With r2SCAN+rVV10, we obtain for the reaction SiH3* → SiH2* + H* (decomposition of an adsorbed fragment; the group's H moves to a surface Si atom that is three or more bonds from its site, and its Si atom bonds to a surface Si atom that is two bonds from its site) at the two atoms of one dimer (Si-SiH3 and Si-H) on otherwise clean Si(001)-2×1, strained by +1.5% in its plane (2.44 nm² cell) (remark: a bare dimer is flat rather than buckled in some state; on this stretched face a flat dimer may be lower) a length of the new H-Si bond in the product of 1.49 Å and a length of the new Si-Si bond in the product of 2.42 Å.